First-principles data

formula & space group & system & functional & remark & result \\
\hline
Fe4 Rh3 & I4/mmm & - & r²SCAN & - & interband ε2 (3 eV) 19; interband ε2 (5 eV) 6.9 \\
Ag1 In1 S4 Sn1 & Imma & - & HSE06 & - & calculated least direct gap 1.57 eV; calculated band gap with spin-orbit coupling 1.45 eV; calculated least direct gap with spin-orbit coupling 1.57 eV \\
Ca2IrC2 & P-3m1 & - & r²SCAN & - & volume 18.4 Å³/atom \\
Ac2 Au1 O1 P2 & C2/m & - & r²SCAN & - & mean electron mass 0.28 m_e \\
Ag3 Bi3 Np1 S8 & R3̄m & - & r²SCAN & - & hole mass (in the ab plane) 0.28 m_e; hole mass (along c) 0.59 m_e \\
Ba1 Ca1 Mg1 Sb2 & Cmc2₁ & 121Sb nuclear gamma resonance (NGR) spectrum & r²SCAN+rVV10 & - & mean isomer shift against InSb 1.35 mm/s \\
Ge2 K2 O6 Zr1 & C2/m & - & r²SCAN+SOC & - & valence spin splitting 0.00 meV; valence spin splitting coefficient α 0.00 eV Å; conduction spin splitting 0.00 meV; conduction spin splitting coefficient α 0.00 eV Å \\
Sb6 Ti6 Zr1 & P6/mmm & - & r²SCAN & - & electrons per atom (filled shells, Zr 4d) 3.3; band centre from the Fermi level (filled shells, Zr 4d) -2.31 eV; electrons per atom (filled shells, Ti 3d) 3.1; band centre from the Fermi level (filled shells, Ti 3d) -1.88 eV; electrons per atom (filled shells, Sb 5s) 1.6; band centre from the Fermi level (filled shells, Sb 5s) -10.35 eV \\
Au7 Rb3 & Cmmm & - & r²SCAN & - & elastic constant (C44) 31.6 GPa; elastic constant (C55) 8.5 GPa; elastic constant (C66) 20.1 GPa \\
TiTaMnRh & P4mm & - & r²SCAN & - & reflectance (450 nm) 56 %; reflectance (550 nm) 52 %; reflectance (633 nm) 51 %; reflectance (650 nm) 51 % \\
La4YMg & P4/mmm & - & r²SCAN & - & site moments (Y) 0.62 μB; site moments (Mg) 0.12 μB \\
Ag1 As2 Rb5 & P6₃/mmc & - & r²SCAN+rVV10 & - & electron density of states mass 0.24 m_e; effective density of conduction states at 300 K 2.9e+18 per cm³; distance to the next conduction band 0.76 eV; hole mass 2.2 m_e; hole density of states mass 4.2 m_e; effective density of valence states at 300 K 2.2e+20 per cm³ \\
DyFeB4 & Pbam & - & r²SCAN & - & net moment without 4f moments 0.00 μB per formula unit \\
Cl2 I4 Nb1 Rb2 & C2/m & - & r²SCAN+rVV10 shifted to the HSE06 gap & - & refractive index at long wavelengths 2.11; electronic permittivity 4.44; refractive index at 589 nm 2.20; birefringence at long wavelengths 0.050; birefringence at 589 nm 0.265; onset of direct absorption at 1 per μm 1.76 eV \\
Co1 Ir5 Nb2 & Amm2 & - & r²SCAN & - & net moment 0.00 μB/atom \\
Au4 Ba1 In3 & P4/mmm & - & r²SCAN & - & absorption of a small sphere in water (400 to 700 nm) 15 μm²/μm³; absorption of a small sphere in water (700 to 1350 nm) 3.2 μm²/μm³ \\
alpha-P₄S₄ & C2/c & - & r²SCAN+rVV10 & - & mean electron mass 1.80 m_e \\
Cs4 Ho1 Se8 Y3 & R3̄m & - & r²SCAN+rVV10 shifted to the HSE06 gap & 4f levels left out & calculated onset above band gap 0.72 eV; onset of direct absorption at 10 per μm 3.43 eV; direct absorption at 589 nm 0.00 per μm; efficiency of an ideal solar cell 0.5 μm thick by direct absorption 1.6 % \\
Cu₂C₄N₂H₃SCl & P1̄ & - & r²SCAN+rVV10 & - & elastic constant (C44) 7.3 GPa; elastic constant (C55) 8.2 GPa; elastic constant (C66) 14.7 GPa; elastic constant (C14) -0.3 GPa; elastic constant (C15) 1.2 GPa; elastic constant (C16) -6.0 GPa \\
Cs4Rb2Zn2O5 & C2/m & - & HSE06 & - & calculated band gap 3.03 eV \\
Cl1 Na2 O2 & C2/m & - & r²SCAN & - & volume 16.9 Å³/atom \\
Y2CrPt4Ge3 & P-4m2 & - & r²SCAN & - & states at Fermi level with spin-orbit coupling 0.61 per eV per atom \\
Bi2 Sr1 Y1 & R3̄m & - & r²SCAN+rVV10 & - & states at the Fermi level 0.59 per eV per atom \\
In1 O6 Rb3 Y2 & C2/m & - & r²SCAN & - & nearest neighbours (In–O) 2.26 Å; nearest neighbours (Y–O) 2.30 Å; nearest neighbours (Rb–O) 2.87 Å \\